{"compound": "O dangling bond (backed by one Si) near the interface of SiO2 on the polar faces of 4H-SiC", "system": "3.3 Å into the amorphous SiO2 from interface 1, the Si face, (0001), of 4H-SiC against SiO2, total charge 0, reaction: O-H + H′2 → O-H′ + HH′", "method": "RPBE", "remark": "one path at one site in one model; the same calculation in HSE06 missed its lab check", "Ea (forward) [eV]": 3.08, "activation energy for the reverse reaction, Ea,r [eV]": 3.12, "energy change of the reaction (products minus reactants) [eV]": -0.03}
{"compound": "near-interface Si dangling bond (back bonds: 2 Si, 1 O) in SiO2 on Si(001)", "system": "1.2 Å into the Si from interface 1, total charge 0, reaction: Si• + H2 → Si-H + H", "method": "hybrid DFT (HSE06)", "remark": "one path at one site in one model; the released atom ends up bonded, not free; this method missed its lab check", "Ea (forward) [eV]": 0.87, "activation energy for the reverse reaction, Ea,r [eV]": 1.27, "energy change of the reaction (products minus reactants) [eV]": -0.40}